DFT results

When triclinic C₂₂H₂₈CuN₂O₁₀ (No. 2) is calculated with r2SCAN+rVV10, the Vzz at the N nucleus is -7.71 ×10²¹ V/m², the asymmetry parameter η of the N EFG tensor is 0.10, the magnitude of the N quadrupole coupling constant is 3.81 MHz, the highest-frequency N NQR line is 2.96 MHz, the Vzz at the Cu nucleus is -13.6 ×10²¹ V/m² and the asymmetry parameter η of the Cu EFG tensor is 0.40.

When orthorhombic Ag2 Ir1 Zn8 (No. 71) is calculated with r2SCAN, the average Bader charge of Ir is -1.13 e, the average Bader charge of Ag is -0.46 e and the average Bader charge of Zn is 0.26 e.

We ran r2SCAN on orthorhombic V1 Zn2 (No. 63) and found that its dNN(V–V) is 2.55 Å and its dNN(Zn–Zn) is 2.61 Å.

We ran r2SCAN on monoclinic Co2 Ga1 Ge2 (No. 15) and found that its total magnetic moment per atom is 0.00 Bohr magnetons per atom.